DFT results

Q: What does r2SCAN meta-GGA give for Al2NaKSi2 in #99?
A: The heat of formation is -0.14 eV per atom.

Task: estimate the HSE06 hybrid DFT result for Nb3V2Cr in Cmmm.
Answer: bulk elastic modulus 197 GPa

Q: What does LDA+U give for SnHf2Ba3O9 in #164 (remark: doubtful)?
A: The hole effective mass (harmonic mean over directions) is 1.167 m_0.

Task: estimate the MS-B86bl result for Al3Rh in #223.
Answer: calculated VBM–CBM gap 0.00 eV

Q: What does r2SCAN meta-GGA give for Mo2YLaN6 in #6 (+1.2% uniaxial strain along [001])?
A: The volume per atom is 16.2 Å³ per atom.

Task: estimate the HISS+SOC result for In2Na2SiGe3O12 in #1.
Answer: calculated VBM–CBM gap 5.70 eV

Q: What does MS-PBEl give for SnGeTe in P4/nmm?
A: The volume per atom is 26.3 Å³ per atom.

Q: What does HSE06 hybrid DFT give for FrYS2 in P63/mmc?
A: The calculated VBM–CBM gap is 3.08 eV.

Q: What does MACE-MPA-0 (machine-learned potential) give for Cu3C in #167?
A: The heat of formation is 0.55 eV per atom.

Q: What does DFT (PBEsol) give for ordered Mg0.75Zn0.25Te in #121?
A: The softest optical mode frequency at q = 0 (negative if unstable) is 50.40 cm^-1, the relative permittivity εr (electronic contribution, averaged over directions) is 6.310, the orientationally averaged refractive index in the long-wavelength limit is 2.512 and the signed birefringence (nε − nω) is 0.001.

Q: What does DFT-LDA give for PtPdCo2 in #123?
A: The density of states N(E) averaged over approximately EF ± 0.4 eV is 1.321 states/eV per atom, the spin polarization P close to the Fermi level is -65.07 % and the largest atomic spin magnetic moment is 1.848 μB.

Q: What does HSE06 hybrid DFT give for ZnCa2Sr in #99?
A: The volume per atom is 37.1 Å³ per atom.

Task: estimate the r2SCAN meta-GGA result for Al2GeSe in I-42d (remark: without LO-TO splitting).
Answer: highest phonon wavenumber at q = 0 (without LO–TO splitting) 395 cm^-1

Q: What does r2SCAN+rVV10 give for NiAs-type TiS (-3.6% uniaxial strain along [1-100], other dimensions held)?
A: The density of states N(E) averaged over approximately EF ± 0.2 eV is 0.480 states/eV per atom, the ⟨vF⟩ is 2.890 10⁵ m/s, the strain energy is 13.36 meV atom⁻¹ and the stress along the uniaxial loading direction (positive for tension) is -8.655 GPa.

Task: estimate the DFT-LDA result for AuSr2Sb in #123.
Answer: bulk elastic modulus 52 GPa

Task: estimate the MACE-MPA-0 (machine-learned potential) result for VO3 in #182.
Answer: volume per atom 12.3 Å³ per atom